Simulation summary

Mn2PaTaO8 [Imm2] was studied in r2SCAN+U shifted to the HSE06 gap, where its refractive index along the a axis at 589 nm equals 2.54, its n (E ∥ b, λ = 589 nm) equals 2.85 and its index of refraction for c-polarized light (589 nm) equals 3.56.
Y7SbSe5 [#63] was studied in r2SCAN+rVV10, where its Bader volume averaged over Y sites equals 18.0 Å^3, its Bader volume averaged over Sb sites equals 42.9 Å^3 and its Bader volume averaged over Se sites equals 31.4 Å^3.
Within r2SCAN, BaCaTa2O7 [Immm] is found to have a theoretical bandgap energy of 2.84 eV.
C18H16BrNO2 [P-1] was studied in r2SCAN+rVV10, where its Bader volume averaged over C sites equals 10.4 Å^3, its Bader volume averaged over H sites equals 5.8 Å^3, its Bader volume averaged over O sites equals 16.9 Å^3, its Bader volume averaged over N sites equals 12.8 Å^3 and its Bader volume averaged over Br sites equals 36.3 Å^3.
Within r2SCAN+rVV10 shifted to the HSE06 gap, TlPbBiS3 [#11] is found to have a long-wavelength refractive index of 3.58, an ε_∞ of 12.8, a refractive index at 589 nm of 4.37, a zero-frequency electronic birefringence Δn(0) of 0.091, a double refraction for 589 nm light of 0.333 and an energy at which direct absorption first reaches 1 per micrometre of 1.20 eV.
Within r2SCAN, ordered MgIn1.75Al0.25 [#164] is found to have a hyperbolic spectral bandwidth Δ(ħω) of 0.00 eV and an average interband dielectric loss factor ε″ over the 800–2500 nm band of 74.
Within r2SCAN+U shifted to the HSE06 gap, CaTi2O4 [#62] is found to have a long-wavelength refractive index of 2.15, an ε_∞ of 4.62, a refractive index at 589 nm of 2.27, a zero-frequency electronic birefringence Δn(0) of 0.074, a double refraction for 589 nm light of 0.134 and an energy at which direct absorption first reaches 1 per micrometre of 2.31 eV.
Within r2SCAN, Nb2P [#51] is found to have a N(E_F) of 0.41 per eV per atom.